orthorhombic Hf(SO4)2·4H2O (space group Fddd)
functional: r2SCAN+rVV10
c-axis hole effective mass: 5.7 m_0
effective hole mass parallel to b: 6.2 m_0
a-axis hole effective mass: 7.1 m_0

Ba2HIO6 (space group Cm)
functional: DFT-r2SCAN
effective hole mass along a direction tilted 3° from the normal to the a–b plane: 3.4 m_0
effective hole mass parallel to b: 3.7 m_0
hole effective mass at 3° from the a axis: 22 m_0